DFT results

When TiVNb6 in P4/mmm (fixed TiVMo6 cell) is calculated with DFT-HSE06, the computed band gap is 0.00 eV.

We ran PBEsol+SOC on ordered In0.75Al0.25As0.75Sb0.25 in R3m (remark: doubtful: it includes the strain energy of another functional's geometry) and found that its formation energy is -0.16 eV/atom.